[Boltzmann equation in r2SCAN] Y2O2S (space group P63/mmc), temperature: 300: r²SCAN-calculated mean κph at room temperature = 15.4 W/mK, lowest directional κL at room temperature (r2SCAN, phonon BTE) = 11.65 W/mK, lattice thermal conductivity anisotropy ratio κ_max/κ_min at room temperature (BTE, r2SCAN) = 1.48, average relative linewidth ⟨Γ/ω⟩ at room temperature from the r2SCAN phonon Boltzmann equation = 1.0 %, fraction of the phonon thermal conductivity carried by interband tunneling at room temperature (r2SCAN BTE) = 1 %
[Boltzmann equation in r2SCAN] Zn3WN4 (space group P63mc), temperature: 300: r²SCAN-calculated mean κph at room temperature = 38.3 W/mK, lowest directional κL at room temperature (r2SCAN, phonon BTE) = 34.66 W/mK, lattice thermal conductivity anisotropy ratio κ_max/κ_min at room temperature (BTE, r2SCAN) = 1.31, average relative linewidth ⟨Γ/ω⟩ at room temperature from the r2SCAN phonon Boltzmann equation = 0.5 %, fraction of the phonon thermal conductivity carried by interband tunneling at room temperature (r2SCAN BTE) = 1 %
[Boltzmann equation in r2SCAN] AlLuCO (space group P3m1), temperature: 300: r²SCAN-calculated mean κph at room temperature = 23.4 W/mK
[Boltzmann equation in r2SCAN] RhPS (space group R3), temperature: 300: r²SCAN-calculated mean κph at room temperature = 37.9 W/mK
[Boltzmann equation in r2SCAN] WMgLi4N4 (space group Pmmn), temperature: 300: r²SCAN-calculated mean κph at room temperature = 10.5 W/mK, lowest directional κL at room temperature (r2SCAN, phonon BTE) = 7.91 W/mK, lattice thermal conductivity anisotropy ratio κ_max/κ_min at room temperature (BTE, r2SCAN) = 1.54, average relative linewidth ⟨Γ/ω⟩ at room temperature from the r2SCAN phonon Boltzmann equation = 1.4 %, fraction of the phonon thermal conductivity carried by interband tunneling at room temperature (r2SCAN BTE) = 4 %
[Boltzmann equation in r2SCAN] HfLi2Rb2Se4 (space group C222), temperature: 300: r²SCAN-calculated mean κph at room temperature = 0.46 W/mK
[Boltzmann equation in r2SCAN] HfBe2F8 (space group I-4), temperature: 300: r²SCAN-calculated mean κph at room temperature = 7.7 W/mK, lowest directional κL at room temperature (r2SCAN, phonon BTE) = 6.58 W/mK, lattice thermal conductivity anisotropy ratio κ_max/κ_min at room temperature (BTE, r2SCAN) = 1.26, average relative linewidth ⟨Γ/ω⟩ at room temperature from the r2SCAN phonon Boltzmann equation = 1.8 %, fraction of the phonon thermal conductivity carried by interband tunneling at room temperature (r2SCAN BTE) = 4 %
[Boltzmann equation in r2SCAN] half-Heusler RuNbSb, temperature: 300: r²SCAN-calculated mean κph at room temperature = 23.4 W/mK
[Boltzmann equation in r2SCAN] IrPS (space group Pmn21), temperature: 300: r²SCAN-calculated mean κph at room temperature = 52.9 W/mK
[Boltzmann equation in r2SCAN] Cd4Al6O12Se (space group I-43m), temperature: 300: r²SCAN-calculated mean κph at room temperature = 7.8 W/mK, lowest directional κL at room temperature (r2SCAN, phonon BTE) = 7.79 W/mK, lattice thermal conductivity anisotropy ratio κ_max/κ_min at room temperature (BTE, r2SCAN) = 1.00, average relative linewidth ⟨Γ/ω⟩ at room temperature from the r2SCAN phonon Boltzmann equation = 1.3 %, fraction of the phonon thermal conductivity carried by interband tunneling at room temperature (r2SCAN BTE) = 4 %
[Boltzmann equation in r2SCAN] w-BAs, temperature: 300: r²SCAN-calculated mean κph at room temperature = 1073.3 W/mK, lowest directional κL at room temperature (r2SCAN, phonon BTE) = 884.94 W/mK, lattice thermal conductivity anisotropy ratio κ_max/κ_min at room temperature (BTE, r2SCAN) = 1.32, average relative linewidth ⟨Γ/ω⟩ at room temperature from the r2SCAN phonon Boltzmann equation = 0.0 %, fraction of the phonon thermal conductivity carried by interband tunneling at room temperature (r2SCAN BTE) = 0.0 % [expt.: BAs (zincblende, F-43m): thermal conductivity = 11.4 W/(cm K)]
[Boltzmann equation in r2SCAN] PaRhBa2O6 (space group Fm-3m), temperature: 300: r²SCAN-calculated mean κph at room temperature = 6.69 W/mK
[Boltzmann equation in r2SCAN] Al3Tl4Ge3O12Cl (space group P-43n), temperature: 300: r²SCAN-calculated mean κph at room temperature = 0.92 W/mK, lowest directional κL at room temperature (r2SCAN, phonon BTE) = 0.92 W/mK, lattice thermal conductivity anisotropy ratio κ_max/κ_min at room temperature (BTE, r2SCAN) = 1.00, average relative linewidth ⟨Γ/ω⟩ at room temperature from the r2SCAN phonon Boltzmann equation = 5.5 %, fraction of the phonon thermal conductivity carried by interband tunneling at room temperature (r2SCAN BTE) = 47 %
[Boltzmann equation in r2SCAN] rutile-type ZnF2: r²SCAN-calculated mean κph at room temperature = 7.77 W/mK
[Boltzmann equation in r2SCAN] BiBaO2Cl (space group Cmcm), temperature: 300: r²SCAN-calculated mean κph at room temperature = 3.66 W/mK, lowest directional κL at room temperature (r2SCAN, phonon BTE) = 1.21 W/mK, lattice thermal conductivity anisotropy ratio κ_max/κ_min at room temperature (BTE, r2SCAN) = 5.27, average relative linewidth ⟨Γ/ω⟩ at room temperature from the r2SCAN phonon Boltzmann equation = 2.5 %, fraction of the phonon thermal conductivity carried by interband tunneling at room temperature (r2SCAN BTE) = 4 %
[Boltzmann equation in r2SCAN] Sc3BiY2O9 (space group P63cm), temperature: 300: r²SCAN-calculated mean κph at room temperature = 5.67 W/mK, lowest directional κL at room temperature (r2SCAN, phonon BTE) = 5.21 W/mK, lattice thermal conductivity anisotropy ratio κ_max/κ_min at room temperature (BTE, r2SCAN) = 1.13, mean phonon Γ/ω (r2SCAN, 300 K) = 2.4 %, fraction of the phonon thermal conductivity carried by interband tunneling at room temperature (r2SCAN BTE) = 11 %
[Boltzmann equation in r2SCAN] O3-NaScO2 (space group R-3m), temperature: 300: r²SCAN-calculated mean κph at room temperature = 12.6 W/mK, lowest directional κL at room temperature (r2SCAN, phonon BTE) = 6.93 W/mK, lattice thermal conductivity anisotropy ratio κ_max/κ_min at room temperature (BTE, r2SCAN) = 2.22, average relative linewidth ⟨Γ/ω⟩ at room temperature from the r2SCAN phonon Boltzmann equation = 1.7 %, fraction of the phonon thermal conductivity carried by interband tunneling at room temperature (r2SCAN BTE) = 2 %
[Boltzmann equation in r2SCAN] MgCu2SiSe4 (space group Pmn21): r²SCAN-calculated mean κph at room temperature = 3.5 W/mK
[Boltzmann equation in r2SCAN] TbAgTe2 (space group P-421m), temperature: 300: r²SCAN-calculated mean κph at room temperature = 0.99 W/mK, lowest directional κL at room temperature (r2SCAN, phonon BTE) = 0.97 W/mK, lattice thermal conductivity anisotropy ratio κ_max/κ_min at room temperature (BTE, r2SCAN) = 1.03, average relative linewidth ⟨Γ/ω⟩ at room temperature from the r2SCAN phonon Boltzmann equation = 6.1 %, fraction of the phonon thermal conductivity carried by interband tunneling at room temperature (r2SCAN BTE) = 16 %
[Boltzmann equation in r2SCAN] UCo2O6 (space group P-31m), temperature: 300: r²SCAN-calculated mean κph at room temperature = 24.9 W/mK
[Boltzmann equation in r2SCAN] WLi4O5 (space group P-1), temperature: 300: r²SCAN-calculated mean κph at room temperature = 2.3 W/mK, lowest directional κL at room temperature (r2SCAN, phonon BTE) = 1.99 W/mK, lattice thermal conductivity anisotropy ratio κ_max/κ_min at room temperature (BTE, r2SCAN) = 1.41, average relative linewidth ⟨Γ/ω⟩ at room temperature from the r2SCAN phonon Boltzmann equation = 6.5 %, fraction of the phonon thermal conductivity carried by interband tunneling at room temperature (r2SCAN BTE) = 29 %
[Boltzmann equation in r2SCAN] Rh2ZnO4 spinel, temperature: 300: r²SCAN-calculated mean κph at room temperature = 52.6 W/mK, lowest directional κL at room temperature (r2SCAN, phonon BTE) = 52.57 W/mK, lattice thermal conductivity anisotropy ratio κ_max/κ_min at room temperature (BTE, r2SCAN) = 1.00, average relative linewidth ⟨Γ/ω⟩ at room temperature from the r2SCAN phonon Boltzmann equation = 0.3 %, fraction of the phonon thermal conductivity carried by interband tunneling at room temperature (r2SCAN BTE) = 1 %
[Boltzmann equation in r2SCAN] half-Heusler IrTiSb, temperature: 300: r²SCAN-calculated mean κph at room temperature = 22.6 W/mK
[Boltzmann equation in r2SCAN] TaNa5O5 (space group C2/c), temperature: 300: r²SCAN-calculated mean κph at room temperature = 3.06 W/mK, lowest directional κL at room temperature (r2SCAN, phonon BTE) = 2.56 W/mK, lattice thermal conductivity anisotropy ratio κ_max/κ_min at room temperature (BTE, r2SCAN) = 1.46, average relative linewidth ⟨Γ/ω⟩ at room temperature from the r2SCAN phonon Boltzmann equation = 3.3 %, fraction of the phonon thermal conductivity carried by interband tunneling at room temperature (r2SCAN BTE) = 15 %